First-principles data

vacuum-separated Hf0.5Zr0.5O2 (100) slab containing 6 cation planes and constructed from the non-centrosymmetric orthorhombic structure (space group Pca2_1), polar axis c, Hf and Zr in alternate planes, 1×2 cell, bare, doped with 1 La for Hf and 1 F for O per 51 Å² cell, dopants in the second cation layer at the face with the lower vacuum level before doping by PBEsol on r²SCAN+rVV10 geometries (remark: not checked against measurements) => La solution energy with hexagonal La2O3 and HF as sources and monoclinic HfO2 and H2O as sinks -0.835 eV per La, ΔE_vac(doped) − ΔE_vac(undoped), both taken as the originally higher-E_vac face minus the originally lower one -0.53 eV
isolated slab with 6 metal-atom layers built from bulk P21/c HfO2 in the (001) orientation, 2×1 cell, bare, doped with 1 La for Hf and 1 F for O per 53 Å² cell, dopants in the second cation layer by r²SCAN on r²SCAN+rVV10 geometries (remark: not checked against measurements; includes a lasting rearrangement of the host) => La solution energy with hexagonal La2O3 and HF as sources and monoclinic HfO2 and H2O as sinks -0.386 eV per La, change in E_vac(dopant side) − E_vac(far side) due to doping 0.23 eV